First-principles data

When SrK₂O₂ (No. 164) is calculated with DFT-PBEsol, the B0 is 11 GPa.
When CaLiAs (No. 129) is calculated with DFT-PBEsol (remark: without LO-TO splitting), the highest-frequency Γ mode without LO–TO splitting is 363 cm⁻¹.
We ran HISS on MoW₄Nb (No. 12) (uniaxial strain ∥ [010]: +3%) and found that its atomic volume is 16 Å3/atom.
When PbRaLi₂Se₄ (No. 121) is calculated with HISS (remark: without LO-TO splitting), the highest-frequency Γ mode without LO–TO splitting is 284 cm⁻¹.
When OsBeGe (No. 107) is calculated with MACE-MPA-0 (machine-learned potential), the atomic volume is 12 Å3/atom.
When ScSbSe (No. 129) is calculated with DFT-r2SCAN (remark: without LO-TO splitting), the highest-frequency Γ mode without LO–TO splitting is 240 cm⁻¹.
When Cu₃Co₃La₃Ca₂Li (No. 5) is calculated with r²SCAN+rVV10, the atomic volume is 21 Å3/atom.
When CdSbP (No. 24) (in the CdAsP lattice) is calculated with DFT-r2SCAN, the computed smallest direct gap is 1.127 eV.
When AuPd₃ (No. 139) is calculated with DFT-PBEsol, the atomic volume is 15 Å3/atom.
We ran DFT-r2SCAN on Al₄CuRh₅ (No. 123) and found that its theoretical density is 8.698 g/cc, its ⟨dNN⟩ is 2.542 angstrom, its a-axis lattice constant is 2.971 angstrom, its c lattice constant is 14.84 angstrom and its first-shell ⟨d⟩ at the Rh site is 2.722 angstrom.
We ran N12 on ZnPt₂Y (No. 123) and found that its density of states within about 0.2 eV of the Fermi energy is 0.453 states/eV per atom and its ⟨vF⟩ is 6.033 10⁵ m/s.
When Zn₃IrBa (No. 107) is calculated with WC, the computed band gap is 0.0 eV.
We ran DFT-r2SCAN on Mo₆Ta₂TiZr (No. 38) (-1% equibiaxial strain in (001)) and found that its density of states within about 0.2 eV of the Fermi energy is 0.813 states/eV per atom, its strain energy per atom is 3.257 meV atom⁻¹ and its mean in-plane stress (negative in compression) is -3.160 GPa.
We ran PET-OMat-S (machine-learned potential) on SnPb₂CaTe₄ (No. 10) and found that its enthalpy of formation is -0.7 eV atom⁻¹.
When Al₂MgSe₄ (No. 111) is calculated with PET-OMat-S+D3(BJ) (machine-learned potential) (remark: without LO-TO splitting), the highest-frequency Γ mode without LO–TO splitting is 416 cm⁻¹.
We ran DFT-r2SCAN on BiPbO₂Br (No. 107) and found that its lowest ω_opt(Γ) (< 0 if imaginary) is 67.50 cm⁻¹, its lattice thermal conductivity at room temperature, averaged over x, y and z is 4.093 W m⁻¹ K⁻¹, its phonon thermal conductivity perpendicular to the c-axis at room temperature is 5.700 W m⁻¹ K⁻¹, its lattice contribution to the c-axis thermal conductivity at room temperature is 0.878 W m⁻¹ K⁻¹ and its κl,avg (300 K, no isotope scattering) is 4.106 W m⁻¹ K⁻¹.
We ran DFT-HSE06 on AlGaBeTe₄ (No. 82) (+1.6% equibiaxial strain in (001)) (remark: without LO-TO splitting) and found that its highest-frequency Γ mode without LO–TO splitting is 446 cm⁻¹.
When Ta₂O₅ (No. 59) (-3% biaxial strain in (001), no Poisson relaxation) is calculated with DFT-r2SCAN, the ⟨dNN⟩ is 1.855 angstrom, the smallest first-neighbour distance of oxygen is 1.815 angstrom and the largest O–ligand distance in the first coordination shell is 2.145 angstrom.
We ran PET-MAD-S 1.6+D3(BJ) (machine-learned potential) on CaSnF₄ (No. 123) and found that its atomic volume is 15 Å3/atom.
When SrRhSi3 (I4mm) is calculated with DFT-PBEsol, the enthalpy of formation is -0.7 eV atom⁻¹.
When Hf2AuNi (Amm2) is calculated with DFT (LDA), the enthalpy of formation is -0.5 eV atom⁻¹.
When CuRuHfSi₂ (No. 119) (+1.5% equibiaxial strain in (001)) is calculated with DFT-r2SCAN, the strain component in the direction normal to (001) is -1.488 %.
When PdPt₂Y (No. 123) is calculated with DFT-PBEsol, the atomic volume is 17 Å3/atom.
We ran DFT-r2SCAN on Si3CSn2 (Imm2) and found that its atomic volume is 21 Å3/atom.